Calculated properties

According to GAM, A15-type V<sub>3</sub>Ge has a theoretical energy gap of 0.0 eV. In experiments on it, the band gap is 0 eV (A15, a metal, no gap).